Calculated properties

La2ScAl3O9 (space group Cmmm) by DFT-PBE -> theoretical E_g (direct) 2.419 eV
α-lithium aluminium oxide (space group R-3m) by DFT-PBE -> theoretical E_g (direct) 6.961 eV
In2GaP3 (space group Cm), -1.5% biaxial strain in the (001) plane by PBE0@PBE -> theoretical E_g (direct) 2.375 eV
edgarbaileyite (Hg6Si2O7), uniaxial strain ∥ [100]: +0.8% by HSE06@PBE -> theoretical E_g (direct) 2.487 eV
paraelectric LiNbO3 (space group R-3c), at 8 GPa by HSE06@PBE -> theoretical E_g (direct) 4.713 eV [lab value: LiNbO3 (R3c) at ambient pressure: smallest direct gap = 4.3 eV (single crystal, 298 K, direct transition)]
alpha-tin(II) oxide by rev-vdW-DF2 -> theoretical E_g (direct) 2.042 eV [lab value: smallest direct gap = 2.5 eV]
Mg3ZnO4 (space group P4/mmm) by AM05 -> theoretical E_g (direct) 3.215 eV
ordered HfS1.25Se0.75, sheet by MS2 -> theoretical E_g (direct) 1.059 eV
A-type Y2O3 (space group P-3m1) by DFT (LDA) -> theoretical E_g (direct) 4.547 eV [lab value: Y2O3 (Ia-3): band gap = 5.6 eV (approximate value)]
Ge4SSe2Te (space group Pm), uniaxial strain ∥ [100]: -2% by PBE0@PBE -> theoretical E_g (direct) 1.669 eV
KLiTa2O6 (space group R3), -2.4% equibiaxial strain in (0001) by HSE06@PBE -> theoretical E_g (direct) 4.799 eV
HfZrGe2O8 (space group I-4) by DFT-PBEsol -> theoretical E_g (direct) 3.964 eV